DFT results

- orthorhombic Au1 Bi1 Rb2 (space group Cmcm, no. 63): HSE06 electron effective mass 0.21 m_e